formula & space group & system & theory & remark & result \\
\hline
rutile (TiO$_2$) & - & Ti vacancy (V$_\text{Ti}$), net spin 2 μB at charge 0 and 1 μB at charge -1 & r²SCAN & one charge is never the lowest (negative U); depends on the cell's size; such energies were too low in their lab check & vertical emission energy for recombination of a conduction band electron with the defect in charge state 0 0.17 eV \\
wurtzite ZnO & P63mc & Pb on Zn's site, net spin 1 μB at charge +1 and 0 μB at charge 0 & HISS & such values missed their lab check & vertical emission energy for recombination of a conduction band electron with the defect in charge state +1 0.60 eV; vertical photoionization energy for electron emission from charge state 0 2.41 eV; vertical emission energy for radiative hole capture at charge state 0 1.05 eV; vertical photoionisation energy for hole release from charge state +1 2.86 eV \\
monoclinic HfO2 & P21/c & S on O's site next to a vacancy of O, on the O site with 3 Hf neighbours at a mean 2.08 Å and the O site with 3 Hf neighbours at a mean 2.08 Å, net spin 1 μB at charge +1 and 0 μB at charge 0, in a metastable form at charge 0 & HISS & such values missed their lab check & vertical emission energy for recombination of a conduction band electron with the defect in charge state +1 0.52 eV; vertical photoionization energy for electron emission from charge state 0 2.45 eV \\
beta-Ga$_2$O$_3$ & - & Zr-vacancy pair (Zr$_\text{Ga}$–V$_\text{O}$), on the Ga site with 6 O neighbours at a mean 2.00 Å and the O site with 4 Ga neighbours at a mean 2.01 Å, net spin 1 μB at charge +2 and 0 μB at charge +1, in a metastable form at charge +2 and +1 & HSE06 & one charge is never the lowest (negative U); the pair isn't bound at some charges; the host also self-traps holes; such energies were too low in their lab check & vertical emission energy for radiative hole capture at charge state +1 1.10 eV; vertical photoionisation energy for hole release from charge state +2 3.53 eV \\
cubic ZnSe & - & Ti substituting for Zn (Ti$_\text{Zn}$), net spin 1 μB at charge +1 and 2 μB at charge 0 & HSE06 & such energies were too low in their lab check & vertical emission energy for recombination of a conduction band electron with the defect in charge state +1 0.74 eV; vertical photoionization energy for electron emission from charge state 0 1.36 eV; vertical emission energy for radiative hole capture at charge state 0 1.06 eV; vertical photoionisation energy for hole release from charge state +1 1.68 eV \\
wurtzite AlN & P63mc & Sb on N's site, net spin 0 μB at charge +4 and 1 μB at charge +3, in a metastable form at charge +3 & HSE06 & one charge is never the lowest (negative U); the spin is unsure; a lower electronic state was found; an unsure charge correction; such energies were too low in their lab check & vertical emission energy for recombination of a conduction band electron with the defect in charge state +4 3.52 eV; vertical photoionisation energy for hole release from charge state +4 2.08 eV \\
InGaZnO$_4$ & P2/m, monoclinic & N-Sn pair (N$_\text{O}$–Sn$_\text{In}$), with its cations ordered, on the In site with 6 O neighbours at a mean 2.19 Å and the O site with 1 Ga + 3 In neighbours at a mean 2.15 Å, net spin 1 μB at charge +1 and 0 μB at charge 0 & HSE06 & the pair isn't bound at some charges; such energies were too low in their lab check & vertical emission energy for recombination of a conduction band electron with the defect in charge state +1 0.96 eV; vertical photoionization energy for electron emission from charge state 0 3.00 eV; vertical photoionisation energy for hole release from charge state +1 2.06 eV \\
zinc-blende GaAs & F$\bar{4}$3m, cubic & Sn substituting for As (Sn$_\text{As}$), net spin 1 μB at charge 0 and 0 μB at charge -1 & HSE06 & such energies were too low in their lab check & vertical emission energy for recombination of a conduction band electron with the defect in charge state 0 0.95 eV; vertical photoionisation energy for hole release from charge state 0 0.40 eV \\
HfSiO4 & I41/amd & Sn on Hf's site, net spin 1 μB at charge -1 and 0 μB at charge -2 & HSE06 & one charge is never the lowest (negative U); such energies were too low in their lab check & vertical emission energy for recombination of a conduction band electron with the defect in charge state -1 0.89 eV; vertical photoionization energy for electron emission from charge state -2 3.47 eV; vertical emission energy for radiative hole capture at charge state -2 3.77 eV; vertical photoionisation energy for hole release from charge state -1 6.35 eV \\
MgO & Fm-3m & Nb on Mg's site, net spin 0 μB at charge +3 and 1 μB at charge +2 & HISS & such values missed their lab check & vertical emission energy for recombination of a conduction band electron with the defect in charge state +3 3.40 eV; vertical photoionization energy for electron emission from charge state +2 6.10 eV; vertical emission energy for radiative hole capture at charge state +2 1.71 eV; vertical photoionisation energy for hole release from charge state +3 4.41 eV \\
corundum (Al$_2$O$_3$) & - & Ag interstitial (Ag$_\text{i}$), net spin 1 μB at charge 0 and 0 μB at charge -1, in a metastable form at charge 0 & HSE06 & one charge is never the lowest (negative U); such energies were too low in their lab check & vertical emission energy for recombination of a conduction band electron with the defect in charge state 0 0.15 eV; vertical photoionization energy for electron emission from charge state -1 3.74 eV; vertical emission energy for radiative hole capture at charge state -1 4.37 eV; vertical photoionisation energy for hole release from charge state 0 7.96 eV \\
beta-Si$_3$N$_4$ & - & B-C pair (B$_\text{Si}$–C$_\text{Si}$), net spin 1 μB at charge 0 and 0 μB at charge -1, in a metastable form at charge 0 & DD-r²SCAN & the pair isn't bound at some charges; such values missed their lab check & vertical emission energy for recombination of a conduction band electron with the defect in charge state 0 4.53 eV; vertical photoionization energy for electron emission from charge state -1 6.39 eV; vertical emission energy for radiative hole capture at charge state -1 0.56 eV; vertical photoionisation energy for hole release from charge state 0 2.42 eV \\
4H-SiC & - & complex of vanadium substituting for Si and a H interstitial, on the quasi-cubic site of Si, net spin 1 μB at charge +1 and 2 μB at charge 0 & r²SCAN & such energies were too low in their lab check & vertical emission energy for recombination of a conduction band electron with the defect in charge state +1 1.10 eV; vertical photoionization energy for electron emission from charge state 0 2.00 eV; vertical emission energy for radiative hole capture at charge state 0 0.61 eV; vertical photoionisation energy for hole release from charge state +1 1.50 eV \\
bixbyite In$_2$O$_3$ & - & Na substituting for In (Na$_\text{In}$), on the In site with 6 O neighbours at a mean 2.19 Å, net spin 1 μB at charge +1 and 0 μB at charge 0 & r²SCAN & the same atoms are lower as another defect; such energies were too low in their lab check & vertical emission energy for recombination of a conduction band electron with the defect in charge state +1 0.08 eV \\
diamond cubic Si & Fd$\bar{3}$m, cubic & Zn-C pair (Zn$_\text{Si}$–C$_\text{i}$), net spin 1 μB at charge +1 and 0 μB at charge 0 & HISS & it has rearranged away from the named sites; the same atoms are lower as another defect; such values missed their lab check & vertical emission energy for recombination of a conduction band electron with the defect in charge state +1 0.55 eV; vertical photoionization energy for electron emission from charge state 0 1.16 eV; vertical emission energy for radiative hole capture at charge state 0 0.26 eV; vertical photoionisation energy for hole release from charge state +1 0.88 eV \\
tetragonal GeO$_2$ & - & vanadium substituting for Ge, net spin 0 μB at charge +1 and 1 μB at charge 0 & DD-r²SCAN & such values missed their lab check & vertical emission energy for recombination of a conduction band electron with the defect in charge state +1 2.79 eV; vertical photoionization energy for electron emission from charge state 0 4.86 eV; vertical emission energy for radiative hole capture at charge state 0 0.14 eV; vertical photoionisation energy for hole release from charge state +1 2.21 eV \\
HfZrO4 & Pc & vacancy of O next to interstitial H, on the O site with 1 Hf + 2 Zr neighbours at a mean 2.11 Å, net spin 0 μB at charge -1 and 1 μB at charge -2, in a metastable form at charge -1 & DD-r²SCAN & a lower electronic state was found; the host also self-traps holes; such values missed their lab check & vertical emission energy for radiative hole capture at charge state -2 4.39 eV; vertical photoionisation energy for hole release from charge state -1 6.33 eV \\
zinc-blende CdTe & - & Ru substituting for Cd (Ru$_\text{Cd}$), net spin 0 μB at charge +2 and 1 μB at charge +1 & r²SCAN & such energies were too low in their lab check & vertical emission energy for recombination of a conduction band electron with the defect in charge state +2 0.80 eV; vertical photoionisation energy for hole release from charge state +2 0.38 eV \\
monoclinic ZrO$_2$ & P2$_1$/c, monoclinic & C interstitial (C$_\text{i}$), net spin 1 μB at charge +1 and 0 μB at charge 0 & r²SCAN & one charge is never the lowest (negative U); the host also self-traps holes; such energies were too low in their lab check & vertical emission energy for radiative hole capture at charge state 0 1.56 eV; vertical photoionisation energy for hole release from charge state +1 4.10 eV \\
h-BN & P6$_3$/mmc, hexagonal & N on the B site (N$_\text{B}$), net spin 1 μB at charge +1 and 0 μB at charge 0 & r²SCAN & such energies were too low in their lab check & vertical emission energy for recombination of a conduction band electron with the defect in charge state +1 2.39 eV; vertical photoionization energy for electron emission from charge state 0 4.29 eV; vertical emission energy for radiative hole capture at charge state 0 0.49 eV; vertical photoionisation energy for hole release from charge state +1 2.40 eV \\
sphalerite (ZnS) & - & Au substituting for Zn (Au$_\text{Zn}$), net spin 1 μB at charge 0 and 0 μB at charge -1 & HSE06 & such energies were too low in their lab check & vertical emission energy for recombination of a conduction band electron with the defect in charge state 0 2.06 eV; vertical photoionization energy for electron emission from charge state -1 2.66 eV; vertical emission energy for radiative hole capture at charge state -1 0.71 eV; vertical photoionisation energy for hole release from charge state 0 1.32 eV \\
ZB InP & - & Bi substituting for In (Bi$_\text{In}$), net spin 1 μB at charge +1 and 0 μB at charge 0 & HISS & such values missed their lab check & vertical emission energy for recombination of a conduction band electron with the defect in charge state +1 0.61 eV; vertical photoionization energy for electron emission from charge state 0 0.94 eV; vertical emission energy for radiative hole capture at charge state 0 0.79 eV; vertical photoionisation energy for hole release from charge state +1 1.12 eV \\
cubic Y$_2$O$_3$ & Ia$\bar{3}$, cubic & Sb substituting for Y (Sb$_\text{Y}$), on the Y site with 6 O neighbours at a mean 2.28 Å, net spin 0 μB at charge 0 and 1 μB at charge -1, in a metastable form at charge 0 & HSE06 & one charge is never the lowest (negative U); the host also self-traps holes; such energies were too low in their lab check & vertical emission energy for radiative hole capture at charge state -1 2.70 eV \\
GaSb-I & - & Sb on the Ga site (Sb$_\text{Ga}$), net spin 0 μB at charge +2 and 1 μB at charge +1 & HSE06 & such energies were too low in their lab check & vertical emission energy for recombination of a conduction band electron with the defect in charge state +2 0.31 eV; vertical photoionization energy for electron emission from charge state +1 0.49 eV; vertical emission energy for radiative hole capture at charge state +1 0.28 eV; vertical photoionisation energy for hole release from charge state +2 0.45 eV \\